Calculations on the initial uptake of bis(ethylcyclopentadienyl)ruthenium after the inhibitor 1-hexyne (100 Pa; a layer with a one-molecule gap in each cell wherever it stays) on bare Ru(0001) vs. methylated a-SiO2 as a SiOCH model (2.8 nm⁻² Si-CH3, 1.4 nm⁻² OH) (precursor at 10 Pa) with transition-state theory on r²SCAN+rVV10 (no better than guessing on published processes) (remark: this method missed its lab check on sticking probabilities; first steps on ideal surfaces, not a film's selectivity; one patch of a glass that a learned potential made; the slab may have a lower form; this approach missed its lab check on selectivity; uptake on Ru(0001) is rough; uptake on SiOCH may be too high) yield a log10 of the uptake rate ratio of Ru(0001) to SiOCH at 250 °C of -3.6 and a log10 of the uptake rate ratio of Ru(0001) to SiOCH at 350 °C of -3.9.